First-principles data

r2SCAN+D4 predicts that a sheet of rhombohedral In2SeS [#160] (4-layer slab) (remark: doubtful) has an electron affinity of 4.91 eV.
DFT-LDA gives a (11-20) slab of trigonal InAlN2 [#156] (film thickness 4.9 Å) an ionization potential of 5.39 eV.
GGA-PBEsol gives neutral O in an interstitial position in cubic In [#225] (27-atom host supercell, chemical potentials taken from the elemental phases) (remark: doubtful: it includes the strain energy of another functional's geometry) a formation energy of -2.01 eV.
PET-MAD-S 1.6 (machine-learned potential) predicts that rhombohedral CsNaCl2 [#166] has a formation energy of -2.13 eV per atom.
PBEsol+D3 predicts that Ca2SiCO6 [R32] has a formation energy of -2.60 eV per atom.
GGA-PBE predicts that a (110) slab of cubic KNaGeF6 [#216] (film thickness 11.7 Å) has a theoretical smallest direct gap of 5.247 eV.
DFT-LDA gives a (10-10) slab of trigonal HfTiN2 [#164] (film thickness 7.9 Å) a density of states within about 0.2 eV of the Fermi level of 0.403 states/eV per atom.
PBE+D3(BJ) predicts that a sheet of monoclinic NbMoSe4 [#8] (2-layer slab) has a mean distance to the nearest neighbour of 2.546 Å, a height between the outermost atoms of 9.643 Å and a mean spacing of the layers of 6.220 Å.